compound; symmetry; functional; net magnetic moment μ [Bohr magnetons per atom]
Ca2CuNiN2; Pmmm; DFT-r2SCAN; 0.00